r2SCAN predicts that the Ti-Cu-Al compound Ti₂CuAl in #11 has a mean atomic volume of 15 A^3/atom.
EAM (force field) gives the Co-Pt compound Co₈Pt₃ in #12 a shear modulus (VRH average) of 54.29 GPa, an E_VRH of 149.3 GPa, a νH of 0.375, a longitudinal wave speed cL in a polycrystal of 4.506 km s⁻¹, an aggregate shear-wave velocity VS of 2.017 km s⁻¹ and an elastic Debye temperature θD of 296.3 K.
LDA predicts that the W-Rh-Al compound WRh₂Al in #123 (+2% biaxial strain in the (100) plane) has a mean atomic volume of 14 A^3/atom.
r2SCAN gives the Cr-Co-Al compound CrCo₄Al₃ in #123 a mass density of 6.717 g/cm3, a nearest-neighbor distance averaged over all atoms of 2.449 Å, a unit-cell parameter a of 2.824 Å, a lattice parameter c of 11.43 Å and a mean distance d_avg of the 8 nearest atoms from the Cr site of 2.440 Å.
B3PW91 gives FrNa₂LiCu₂P₂ in #12 (at 3 GPa) (remark: doubtful) a strong-absorption edge at α = 10 × 10⁴ cm⁻¹ of 2.208 eV, a reflectivity R(λ = 589 nm) of 31.49 %, an index of refraction n for 589 nm light of 3.525, an imaginary refractive index (589 nm) of 0.326, an index of refraction n for 193 nm light of 1.529 and an imaginary refractive index (193 nm) of 1.821.
r2SCAN predicts that the Pt-Ni-Sn compound Pt₄Ni₃Sn in #139 (spins alternating (100) planes) has a mean atomic volume of 14 A^3/atom.
MS-B86bl predicts that Sc4RuCo in I422 (at 2 GPa) has a mean density of states in a window of roughly ±0.2 eV centred on EF of 0.956 states/eV per atom.
vdW-DF-cx predicts that the Pt-Cd-In compound PtCdIn in #129 has a mean density of states in a window of roughly ±0.2 eV centred on EF of 0.430 states/eV per atom.